First-principles data

compound; case; method; remark; result
A-type La2O3; nitrogen on the oxygen site, net spin moment: 0 μB for charge +1, 1 μB for charge 0, metastable defect configuration for charge 0; HISS; "one charge is never the lowest (negative U); such values missed their lab check"; "relaxation energy (charge +1, from the geometry of charge 0) 1.20 eV; Huang Rhys factor (charge +1, from the geometry of charge 0) 48; effective phonon energy (charge +1, along the +1/0 configuration coordinate) 20 meV; relaxation energy (charge 0, from the geometry of charge +1) 1.17 eV; Huang Rhys factor (charge 0, from the geometry of charge +1) 47; effective phonon energy (charge 0, along the +1/0 configuration coordinate) 21 meV"
gallium vacancy near the interface of Al2O3 with the As-terminated (001) surface of In0.5Ga0.5As; 8.3 Å deep in In0.5Ga0.5As, measured from interface 1 (upper As-terminated (001) face of In0.5Ga0.5As against Al2O3), 4 As neighbours; HISS; "one site in one model; one charge is only metastable; the defect moves or rebonds away from this site; not converged with the cell's size; the same calculation in HSE06 missed its lab check"; transition level above valence band of In0.5Ga0.5As (+1/0) 1.11 eV